First-principles data

According to r2SCAN, Cd2HgSeTe2 in Cm, No. 8 has an atomic volume of 33.1 Å³/atom.
According to PBEsol, In2AlBSb4 in Amm2 has an atomic volume of 28.6 Å³/atom.